Computed values

HSE gives the Y–Y complex (Y_Ge–Y_Ge) in quartz-type GeO₂ (remark: Y_Ge–Y_Ge(-2) is lower with its parts further apart; Y_Ge–Y_Ge(-2) may not be converged; Y_Ge can rearrange into a lower defect) a pair binding energy for Fermi energy at the conduction band edge (positive means attraction) of -0.30 eV.
r2SCAN with spin–orbit coupling predicts that Na2GdYO4 (I-4m2) has a magneto-crystalline anisotropy energy density K_MCA of 0.030 MJ/m³ and a magneto-crystalline anisotropy energy E_MCA of 0.020 meV per magnetic atom.
r2SCAN+rVV10 predicts that Hg₃GeS₂F₆ (P3̄m1, No. 164) has a main component Vzz of the EFG tensor at Hg of -66.2 ×10²¹ V/m², an electric field gradient asymmetry η at the mercury nucleus of 0.29, a magnitude of CQ(Hg) of 620 MHz and a highest nuclear quadrupole resonance frequency of mercury of 314 MHz.
r²SCAN gives the 197Au Mössbauer parameters of Cu₄AuGa (Pmmn, No. 59) a QS(Au) of 0.70 mm/s, a main component Vzz of the EFG tensor at Au of 6.54 ×10²¹ V/m² and an electric field gradient asymmetry η at the gold nucleus of 0.30.